First-principles data

crystal & case & theory & ΔE$_{mix}$ vs. isostructural 2D ZrTiSe$_4$ and 2D ZrTiTe$_4$ [meV atom⁻¹] \\
\hline
ordered Zr$_{0.5}$Ti$_{0.5}$Te$_{1.5}$Se$_{0.5}$ & nanosheet & SevenNet-0 (machine-learned potential) & -3.165 \\
Zr2Ti2Te5Se3 & sheet & PBEsol & 4.746 \\
ordered Zr$_{0.5}$Ti$_{0.5}$Te$_{1.75}$Se$_{0.25}$ & nanosheet & PET-OMat-S (machine-learned potential) & 1.088 \\